The (11-20) surface of Pd2SeTe (P-6m2) (8.1 Å film) was studied in PBE, where its surface energy equals 0.45 J/m2.

ordered HgTe0.25Se0.75 (P-43m) was studied in r2SCAN+D3(BJ)-ATM, where its bulk modulus equals 49 GPa.

Ti substituting for Ga (site 1 of 4) in InGa4AlP6 (P3m1) (1 in 12) was studied in PBEsol, where its net spin moment of the cell equals 1 μB and its largest spin moment on one atom equals 0.655 μB.

Within PBE, Mg3Au(0001) surface (P63/mmc) (t_film = 12.9 Å) is found to have a density of states within about 0.2 eV of the Fermi level of 0.339 states/eV per atom.